Calculated properties

When Ga on Hf's site next to a vacancy of O in HfZrO4 (Pc) (polar orthorhombic phase, Hf and Zr in alternate (001) planes, charge 0, spin 1/2, on the O site with 2 Hf and 1 Zr at a mean 2.11 Å, about C1 symmetry, nucleus: Hf with 6 O at 2.00 to 2.23 Å, 3.97 Å from the atom with the most spin) is calculated with r2SCAN on HSE06 geometries (remark: this charge is never the stable one; the isotropic part lacks core polarization), the isotropic component of the ¹⁷⁷Hf hyperfine tensor is 8.58 MHz and the ¹⁷⁷Hf anisotropic hyperfine parameter b (A∥ = a + 2b) is 2.06 MHz.
When the aqueous conversion of [Ba(H3SiO4)(H2O)8]⁺ (capped square antiprismatic, singlet, ligand bound by 1 OH, protonated at O ×2 and coordinated O) to [Ba(H3SiO4)(H2O)7]⁺ (dodecahedral, singlet, ligand bound by 1 OH, protonated at O ×2 and coordinated O) (balanced by liquid water; ligand, in any protonation state: silicate) is calculated with r2SCAN-D4/SMD//B3LYP-D4 with no outer waters (remark: not checked against measurements), the standard Gibbs energy change at 25 °C is 7.7 kJ/mol.
When CH2C(CH)CH2(ads) → CH2C(C)CH2(ads) + H(ads) on Al-terminated NiAl(100) is calculated with r2SCAN+rVV10//rev-vdW-DF2 (remark: the same calculation in rev-vdW-DF2 missed its lab check; an H atom lies under the surface at this top, so a lower path may exist; a much lower path may exist), the activation barrier relative to the adsorbed reactant is 1.87 eV.
We ran r2SCAN molecular dynamics on the recoil ejection of N from the surface of (110) surface of molybdenum, initially bare, with 14.3 nitrogen atoms added per square nanometer (outermost N atom with 2 N-Mo bonds to the surface, recoil along the outward surface normal, 0.84 nm² cell, 0 K) (remark: this method missed its lab check on differences between elements' cohesive energies; a weaker kick sends it skimming sideways, and might free it in the end; from the kinematics of one elastic head-on hit from behind, so not a sputtering threshold) and found that its He ion energy required to give the threshold recoil in a head-on elastic collision is 11.5 eV, its Ne ion energy required to give the threshold recoil in a head-on elastic collision is 8.20 eV, its Ar ion energy required to give the threshold recoil in a head-on elastic collision is 10.3 eV, its Kr ion energy required to give the threshold recoil in a head-on elastic collision is 16.2 eV, its Xe ion energy required to give the threshold recoil in a head-on elastic collision is 22.8 eV and its lowest primary electron energy able to impart the threshold recoil is 48.4 keV.
When V_O + H near the interface of amorphous SiO2 on beta-Ga2O3(-201) (β-Ga2O3, 1.0 Å from interface 1) is calculated with DFT (r2SCAN) (remark: one site in one model; the passivant doesn't stay bonded at the defect; its depth differs with its charge; this method missed its lab check), the O–H separation at charge state +3 is 0.973 Å, the harmonic O-H stretch wavenumber, charge state +3 is 3669 cm^-1, the anharmonic O-H stretch vibration wavenumber, q = +3 is 3496 cm^-1, the harmonic ω(O-D) at charge state +3 is 2671 cm^-1 and the anharmonic O-deuterium stretching vibrational frequency in the +3 charge state is 2579 cm^-1.
When the reaction SnH3* → SnH2* + H* (decomposition of an adsorbed fragment; the group's H moves to a surface Si atom that is three or more bonds from its site, and its Sn atom bonds to a surface Si atom that is two bonds from its site) at the two atoms of one dimer (Si-SnH3 and Si-H) on otherwise bare Si(001)-(2×1) (2.36 nm² supercell) is calculated with r2SCAN+rVV10 (remark: a state with two lone dangling bonds may have a lower, spin-polarized form), the ZPE(final state) − ZPE(initial state) is 0.04 eV.
We ran HSE06 on r2SCAN geometries on an O atom (bonded to 1 Ga and 2 Zn; 3.28 Å from the defect) at interstitial H (charge +1; as a hydroxyl; nearest metals In at 2.5 Å, Zn at 2.5 Å, Zn at 2.5 Å, Ga at 2.8 Å and Zn at 3.1 Å) in InGaZnO4 with an amorphous structure (remark: such values missed their lab check; a learned potential made the glass; the sign means little, as η is near 1) and found that its ¹⁷O QCC (C_Q) is 3.18 MHz.
When thermal ALD of Ru on Ru(10-15) using Ru(chd)(CO)3 and N2H4 (doses: 10 Pa for 2 s then 100 Pa for 10 s, with 5 s purges, chd: 1,3-cyclohexadiene) is calculated with a mean-field microkinetic model on RPBE//rev-vdW-DF2 (worse than guessing on published processes) (remark: this model missed its lab check; every site acts as a step edge in the model; the precursor already loosens a ligand as it lands; the model has no sink for the precursor's carbon, so any that stays limits growth; unlimited, CVD-like growth from an endless supply of gas, with solid C favoured), the net growth per cycle of ruthenium at a deposition temperature of 200 °C is 1.5 atoms/nm².
When vacancy-mediated Ti diffusion in W (Pm-3n) (substitutional on the W site, paired with V_W) is calculated with optB86b-vdW on r2SCAN geometries (remark: not checked against measurements), the migration energy along [100] is 2.75 eV, the upper bound on the migration barrier for three-dimensional diffusion is 3.04 eV, the highest saddle-point energy for solute jumps, relative to the most stable solute–vacancy pair is 0.72 eV and the solute–vacancy binding energy (positive = attractive) is -0.08 eV.
We ran transition-state theory on RPBE with PBEsol's prefactor on an isolated In adatom at a close-packed step edge of Nb(110) (remark: the same calculation in r2SCAN+rVV10 missed its lab check on barriers; the slab's magnetism may be an artefact; only a scale, as the barrier is under 3 kT) and found that its terrace hopping rate per path at 25 °C is 9.5e+10 s⁻¹, its terrace hopping rate per path at 100 °C is 1.6e+11 s⁻¹, its terrace hopping rate per path at 250 °C is 2.8e+11 s⁻¹ and its terrace hopping rate per path at 400 °C is 3.8e+11 s⁻¹.
When the surface reaction CH3* → CH2* + H* on aluminum-terminated D023-ZrAl3(110) is calculated with RPBE//rev-vdW-DF2 (remark: not checked against measurements), the energy of reaction with all species adsorbed separately is -0.04 eV.
When solute Co atoms in RhAl (Pm-3m) (rich limits from the elemental reference phases or the onset of spontaneous vacancy formation, neglecting secondary compound phases) is calculated with RPBE on r2SCAN geometries (remark: the same calculation in r2SCAN missed its lab check; this route is in doubt), the activation energy for Rh-vacancy-mediated diffusion at equilibrium under Rh-rich conditions, referenced to the most stable site is 5.47 eV and the activation energy for Rh-vacancy-mediated diffusion at equilibrium under Al-rich conditions, referenced to the most stable site is 3.15 eV.